First-principles data

| formula | space group | system | theory | remark | result |
|---|---|---|---|---|---|
| Nb4N3 | I4/mmm, #139 | vanadium replacing niobium, the lowest of the inequivalent sites | DFT (r2SCAN) | not checked against measurements | solution energy of V relative to bulk V and bulk Nb 0.13 eV |
| H-covered Al0.5Ga0.5N(0001) | - | reaction H* + H* → H2(g) (recombinative desorption) at two neighbouring top atoms (Ga-H and Ga-H), H on three top atoms in four, 1.02 nm² cell | r2SCAN+rVV10 | this method missed its lab check on barriers; one random arrangement of the alloy | activation energy E_a 2.53 eV; ΔE‡_rev (adsorbed products → TS) 0.52 eV |
| alpha-Al2O3 | - | defect pair of calcium replacing aluminum and a copper interstitial defect, charge +1, spin 1/2, about C1 symmetry, nucleus: Al with 6 O at 1.81 to 2.01 Å and 1 Cu at 2.23 Å, 2.23 Å from the atom with the most spin | r2SCAN on HSE06 geometries | the isotropic part lacks core polarization | isotropic hyperfine parameter a for ²⁷Al -5.91 MHz; ²⁷Al anisotropic hyperfine constant b (A∥ = a + 2b) 0.84 MHz |
| Si(OEt)4 adsorbed on bare In0.5Ga0.5As(110) | - | coverage 0.51 per nm², intact | r2SCAN+rVV10 | the alloy is an ordered stand-in | net charge of the adsorbed species by Bader partitioning -0.04 e; vacuum level shift upon adsorption -0.96 eV |
| crystalline Si3Ge (P-4m2) with 1.9×10²⁰ cm⁻³ of Ga impurities at 1.56% Ge-site occupancy | - | ordered alloy, periodic array of neutral dopants, at the undoped r2SCAN lattice, no spin-orbit coupling | TASK on r2SCAN geometries | the same calculation in HSE06 missed its lab check | calculated energy gap change of the dopant-free host with an equal number of holes in a homogeneous neutralizing background 0.004 eV; optical mass of the pristine host at the same hole density with compensating jellium 0.287 mₑ; unscreened plasma frequency ħω_p (undoped host, same hole density, compensating jellium) 0.952 eV |
| WSe2 | - | recoil event initiated on the selenium sublattice, 2H polytype, bonded to 3 W, 150-atom cell at 0 K, at r2SCAN+rVV10's lattice, kicked about 3° off [10-10], 65° from pointing at a bonded neighbour, on a line that passes 1.5 Å from the W atom 3.9 Å ahead | r2SCAN molecular dynamics | - | peak kinetic energy of any non-PKA atom (6.91 eV recoil) 1.2 eV; peak kinetic energy of any non-PKA atom (9.95 eV recoil) 1.2 eV; peak kinetic energy of any non-PKA atom (11.9 eV recoil) 1.3 eV; peak kinetic energy of any non-PKA atom (14.3 eV recoil) 2.5 eV; peak kinetic energy of any non-PKA atom (17.2 eV recoil) 2.6 eV; peak kinetic energy of any non-PKA atom (20.6 eV recoil) 3.5 eV |
| w-AlN with 6.25% O on the anion sublattice and 2.08% compensating vacancies on the cation sublattice | - | (0001) film at -2% biaxial strain, Al47N45O3 cell, uniform polarization reversal through the layered hexagonal structure | DFT (PBEsol) | - | spontaneous polarization P_s (half the switched charge along c) 139.5 μC/cm² |
| amorphous oxide with a metal composition of In:Ga:Zn = 4:1:1 | - | In atom (bonded to 5 O; 3.92 Å from the defect) at an O vacancy with one H 4.0 Å away (charge -1; as H on metal; the missing O was bonded to 4 In; the metals nearest to the vacant site are In at 1.7 Å, In at 1.9 Å, In at 2.0 Å, Zn at 3.7 Å and Ga at 3.8 Å) | DFT (r2SCAN) | not checked against measurements; a learned potential made the glass; metals trap two of the electrons, and in HSE06 such forms are almost never as stable as charge +1; without the cell's charged background, about 0.2 eV higher per unit of positive charge; with the core hole its sign may differ | initial-state ΔBE(In 1s) vs. the In mean in the defect-free film -0.14 eV; initial-state contribution to the In 1s binding energy shift, referenced to the same atom with no defect present 0.00 eV |
| clean Cu(100) single-crystal surface | - | ordered monolayer of the sulfonic acid C4H10O3S (R-SO3H → RSO3* + ½ H2, R = butyl), 4.51 molecules per nm², 2 per cell | rev-vdW-DF2 | this kind of calculation missed its lab check; such tilts were far too large | avg. tail tilt vs. surface normal 38 deg |
| clean (110)-oriented InAs surface | - | surface As atom (bonded to H and 3 In; 0.3 Å below the adsorbate-free surface's top heavy atom) beside the adsorbed product of the step N2H4 → NHNH2* + H* (N2H4 dissociates at a bond to H), coverage 0.64 per nm² | r2SCAN+rVV10 | the product may have lower forms | d_As-H 1.52 Å; minimum bond distance r_min(As–In) 2.66 Å; maximum bond distance r_max(As–In) 2.83 Å |
| Ru(dmpd)2 adsorbed on Ru(0001) precovered with 1.3 dmpd per nm² | - | 1.59 nm² cell, dmpd: 2,4-dimethylpentadienyl | rev-vdW-DF2 | - | shortest C–Ru bond length between adsorbate and surface 2.18 Å; length of the longest Ru-C bond within the adsorbed species 2.21 Å; d_max(C-C) within the adsorbate 1.52 Å; d_C–H of the adsorbed species 1.15 Å |
| bare (001)-oriented monoclinic ZrO2 surface | - | ordered monolayer of the thiol C8H18S (R-SH → RS* + H*, R = octyl, H* on a surface anion), 2.48 molecules per nm², 2 per cell | BEEF-vdW on rev-vdW-DF2 geometries | not checked against measurements; the surface may rebuild to a lower form; includes a rearrangement of the surface | energy of reaction per attached molecule starting from the unfunctionalised substrate and the gas (negative if downhill) -1.37 eV |
| hydroxylated (111) surface of bixbyite-type In2O3 with a bridging OH coverage of 3.4 nm⁻² | - | surface In atom (bonded to 6 O; 1.7 Å below the adsorbate-free surface's top heavy atom) beside reacted acetylacetone (enol) (split into C5H7O2 (on In) and H (on O)), coverage 0.56 per nm² | HSE06 ΔSCF on r2SCAN+rVV10 geometries | its calibration, in a metal, may not carry over; other products may be lower | BE(In 3d5/2) relative to E_vac of the surface prior to adsorption (single-line experimental calibration) 448.55 eV |
| (0001)-oriented wurtzite Al0.67Sc0.33N between short-circuited titanium-terminated TiN(111) electrodes | - | 8 cation planes thick, ordered alloy with zigzag chains of the rarer cation, rock-salt TiN strained to fit the film, abrupt single-domain model, with 1/3 H added for each outermost cation at its top interface, polarized toward the top interface | r2SCAN+rVV10 | not checked against measurements; the electrode is strained by up to 5.6% | Δ(E_CBM − E_F) at the top interface relative to the stoichiometric termination -0.32 eV |
| beta-Si3N4 | P63/m, #176 | osmium replacing silicon, charge -1, spin 1/2, about Cs symmetry, nucleus: Si with 4 N at 1.67 to 1.73 Å, 3.15 Å from the atom with the most spin | DD-PBE0 on HSE06 geometries | the isotropic part lacks core polarization | isotropic ²⁹Si hyperfine parameter A_iso -11.6 MHz; ²⁹Si anisotropic HFCC A_aniso (A∥ = A_iso + 2A_aniso) -1.41 MHz |
| F-covered anatase TiO2(101) surface with 5.2 nm⁻² terminal and 5.2 nm⁻² bridging F | - | surface Ti atom (bonded to 2 F and 4 O, and to O of the adsorbate; 1.4 Å below the adsorbate-free surface's top heavy atom) beside intact adsorbed iPrOH, coverage 0.86 per nm² | PBEsol ΔSCF on r2SCAN+rVV10 geometries | its lab check passed, but had no case like this; less sure, as electrons probably drifted into a level that the hole pulls down; less sure for a transition metal in a compound | Ti 2p3/2 chemical shift referenced to the substrate's own Ti 2p3/2 line 0.68 eV |
| gaseous Ru(CNMe) | - | name: (methyl isocyanide)ruthenium | binary-encounter-Bethe (BEB) theory on G0W0 levels//ωB97X-D3(BJ) | not checked against measurements | total electron-impact ionization cross section at 8 eV 1.09 Å²; total electron-impact ionization cross section at 10 eV 2.79 Å²; total electron-impact ionization cross section at 12 eV 4.27 Å²; total electron-impact ionization cross section at 15 eV 6.55 Å²; total electron-impact ionization cross section at 20 eV 9.85 Å²; total electron-impact ionization cross section at 30 eV 13.9 Å² |
| dissociation of SiHCl2* into SiCl2* and H* on the Si-terminated HfSi(210) surface (lattice parameters b < c < a) | - | - | r2SCAN+rVV10//rev-vdW-DF2 | the same calculation in rev-vdW-DF2 missed its lab check | forward barrier E_a,fwd, referenced to the adsorbed reactant 0.58 eV |
| InP (110) surface, bare before adsorption, with 2.7 × 10¹⁴ F atoms/cm² adsorbed | - | removal of one surface atom as InF3(g), 1.47 nm² cell | HSE06//r2SCAN+rVV10 | not checked against measurements; a rebuilt layer, which a real surface needn't reach; an upper bound | lowest removal energy found among the sites, with any ligands supplied by the surface 5.42 eV |
| isolated slab with 6 metal-atom layers built from bulk ferroelectric Pca21 Hf0.5Zr0.5O2 in the (100) orientation | - | polar axis c, Hf and Zr in alternate planes, 1×2 cell, bare, doped with 2 Gd for Hf and 1 O vacancy per 51 Å² cell, dopants in the outermost cation layer at the face with the lower vacuum level before doping | r2SCAN+rVV10 | not checked against measurements; the doped film is only metastable | mean doping-induced bond-vector change in cation layer 1 from the face with the higher pre-doping vacuum level 0.01 Å; mean doping-induced bond-vector change in cation layer 2 from the face with the higher pre-doping vacuum level 0.02 Å; mean doping-induced bond-vector change in cation layer 3 from the face with the higher pre-doping vacuum level 0.04 Å; mean doping-induced bond-vector change in cation layer 4 from the face with the higher pre-doping vacuum level 0.14 Å; mean doping-induced bond-vector change in cation layer 5 from the face with the higher pre-doping vacuum level 0.41 Å; mean doping-induced bond-vector change in cation layer 6 from the face with the higher pre-doping vacuum level 0.80 Å |
| amorphous oxide with a metal composition of In:Ga:Zn = 3:2:1 | - | O atom (of those within 4 Å) whose 1s level changes most at an O vacancy (charge 0) | r2SCAN with a full core hole | such values missed their lab check; a learned potential made the glass; some sites may ionize in a larger cell; some sites aren't minima in HSE06; some sites include a lasting rearrangement of the glass | avg. O K-edge XAS ΔE_onset (7 sites bonded to 2 In + 1 Ga, ref. same atom without defect) -0.23 eV; mean change in the O K-edge absorption threshold of each atom on introducing the defect, over the 3 O atoms bonded to 3 In -0.54 eV; averaged shift in the absorption threshold energy of the O K edge relative to the same atom without the defect, 7 sites bonded to 1 In, 1 Ga and 1 Zn -0.18 eV; O K-edge absorption centroid shift relative to the same atom without the defect, averaged over 32 sites 0.00 eV; O K-edge absorption centroid shift relative to the same atom without the defect, minimum over 32 sites -0.41 eV; defect-induced shift of the O K-edge XAS centroid for the same atom (highest of 32 sites) 0.92 eV |
| AlTa2C | P63/mmc, #194 | vanadium replacing aluminum | optB86b-vdW on r2SCAN geometries | - | local magnetic moment on V 0 μ_B |
| the reaction SiH3N(CH3)2* → SiH2N(CH3)2* + H* on Co/Si-terminated CoSi(100) precovered with 3.4 N(CH3)2 per nm² | - | 1.17 nm² cell | RPBE//rev-vdW-DF2 | the layer rearranges into a higher form than its reference, and a lower one may exist | E_TS − E(gas-phase reactant) 0.84 eV; E_TS(covered) − E_TS(clean), both relative to the gas phase 1.57 eV |
| Ga on Si's site near the interface of SiO2 on Si(001) (model 3) | - | 1.6 Å into the amorphous SiO2 from interface 2, at a site bonded to 4 O, Fermi level at the VBM of Si, against α-Ga and Si | DFT (r2SCAN) | one site in one model; not checked against measurements | E^f (q = -1) 3.27 eV |